First-principles data

Within LDA+U, Cu_i (q = 0) in strontium calcium copper fluoride SrCaCu2F8 (I-4) (24-atom supercell) is found to have a total spin moment per cell of 3 μB and a largest atomic spin magnetic moment of 0.676 μB. Within r2SCAN+D3(BJ)-ATM, Ge_In in a sheet of indium(II) sulfide (1 in every 18 substituted) (remark: doubtful) is found to have a total spin moment per cell of 0.500 μB and a largest atomic spin magnetic moment of 0.074 μB. V_Al (q = 0) (site 2 of 3) in gallium aluminum nitride GaAl3N4 (P-1) (32-atom supercell) was studied in SCAN, where its total spin moment per cell equals 3 μB and its largest atomic spin magnetic moment equals 0.373 μB. V_I (q = 0) (1-fold site) in manganese iodide MnI4 (P-1) (30-atom supercell) was studied in SOGGA11, where its total spin moment per cell equals 19 μB and its largest atomic spin magnetic moment equals 3.682 μB. Re_Sb (next to 6 Se) in Sb2Se2Te (R3m) (1 in every 14 substituted) was studied in rVV10, where its total spin moment per cell equals 2 μB and its largest atomic spin magnetic moment equals 1.210 μB. Within DFT-PBEsol, Sb_Se in a sheet of Sn2S3Se (1 in every 6 substituted) is found to have a total spin moment per cell of 1 μB and a largest atomic spin magnetic moment of 0.266 μB. V_Na (q = 0) in intermetallic RbNaMg2Bi2 (P4mm) (24-atom supercell) was studied in DFT-HSE06 (remark: doubtful), where its total spin moment per cell equals 1 μB. Within DFT-PBEsol, As substituting for S in SrLa2S2F4 (I4/mmm) (1 in 8) is found to have a total spin moment per cell of 1 μB and a largest atomic spin magnetic moment of 0.493 μB. Sn_Ga (site 4 of 7) in AlGa7P2Sb6 (Cm) (1 in every 21 substituted) was studied in DFT (LDA) (remark: doubtful), where its total spin moment per cell equals 0.382 μB and its largest atomic spin magnetic moment equals 0.079 μB. P_O (site 1 of 3) in barium gallium tantalum oxide BaGaTaO5 (C2/c) (1 in every 20 substituted) was studied in DFT-r2SCAN, where its total spin moment per cell equals 1 μB and its largest atomic spin magnetic moment equals 0.526 μB. V_S (q = 0) (6-fold site) in lanthanum scandium nickel sulfide LaScNiS3 (P21/m) (24-atom supercell) was studied in mBEEF (remark: doubtful), where its total spin moment per cell equals 0.148 μB and its largest atomic spin magnetic moment equals 0.055 μB. Within MS0, a neutral F vacancy (next to 1 Al) in H2PbAlO2F3 (P-1) (36-atom cell) is found to have a total spin moment per cell of 0.999 μB and a largest atomic spin magnetic moment of 0.210 μB. Within DFT-r2SCAN, Cr_Nb in niobium diarsenide (C2/m) (with 10% chromium) is found to have a total spin moment per cell of 1 μB and a largest atomic spin magnetic moment of 2.375 μB. Within DFT-PBEsol, Re_Si (site 6 of 8) in 24R-carborundum (with 12.5% rhenium) (remark: doubtful: the moment doesn't fit the electron count, so bands are partly filled on this k-mesh) is found to have a total spin moment per cell of 0.506 μB and a largest atomic spin magnetic moment of 0.195 μB. V_Al (q = 0) (site 1 of 4) in Al3P2As (P-4m2) (48-atom supercell) was studied in DFT-r2SCAN (remark: doubtful), where its total spin moment per cell equals 0.111 μB and its largest atomic spin magnetic moment equals 0.016 μB. Within DFT-HSE06, v_N (q = 0) (next to 4 Ga) in indium gallium nitride InGaN2 (P-4m2) (32-atom supercell) (remark: doubtful) is found to have a total spin moment per cell of 0.500 μB and a largest atomic spin magnetic moment of 0.038 μB. Zr_Nb in fergusonite gadolinium orthoniobate (1 in every 4 substituted) was studied in DFT-PBEsol, where its total spin moment per cell equals 27 μB and its largest atomic spin magnetic moment equals 6.851 μB. Within DFT (LDA), As_Se (site 4 of 4) in ZrSSe (P3m1) (with 25% arsenic) (remark: doubtful) is found to have a total spin moment per cell of 0.087 μB and a largest atomic spin magnetic moment of 0.025 μB. Hg_Ag in cesium potassium silver antimonide Cs3KAg2Sb2 (Pm) (1 in every 8 substituted) was studied in DFT-r2SCAN (remark: doubtful), where its total spin moment per cell equals 0.500 μB and its largest atomic spin magnetic moment equals 0.050 μB. V_In (q = 0) (site 1 of 8) in a sheet of In8TeS2Se5 (32-atom supercell) was studied in DFT-PBEsol (remark: doubtful), where its total spin moment per cell equals 0.333 μB and its largest atomic spin magnetic moment equals 0.040 μB. Within DFT (LDA), vanadium incorporated on the zirconium sublattice in ZrGe2N4 (Cc) (1 in every 4 substituted) is found to have a total spin moment per cell of 0.979 μB and a largest atomic spin magnetic moment of 0.960 μB. V_Cd (q = 0) (site 1 of 4) in Cd4SeTe3 (Pc) (32-atom supercell) was studied in DFT-r2SCAN (remark: doubtful: the moment doesn't fit the electron count, so bands are partly filled on this k-mesh), where its total spin moment per cell equals 0.552 μB and its largest atomic spin magnetic moment equals 0.075 μB. B_Mn (q = 0) in SrB2MnO6 (R-3) (40-atom supercell) was studied in SCAN+rVV10, where its total spin moment per cell equals 8 μB and its largest atomic spin magnetic moment equals 2.740 μB. Within PBEsol+SOC, Au_Ga in spinel zinc gallium oxide (with 12.5% gold) (remark: doubtful: the moment doesn't fit the electron count, so bands are partly filled on this k-mesh) is found to have a total spin moment per cell of 1.835 μB, a largest atomic spin magnetic moment of 0.778 μB and a max. abs. orbital moment on a single atom of 0.246 μB.